First-principles data

## monoclinic Sc<sub>5</sub>ZrAs<sub>6</sub> (C2/m)
r2SCAN results
avg. Im ε<sub>inter</sub> for λ from 800 to 2500 nm: 7.6

## IrPt (R-3m)
r2SCAN results
avg. Im ε<sub>inter</sub> for λ from 800 to 2500 nm: 89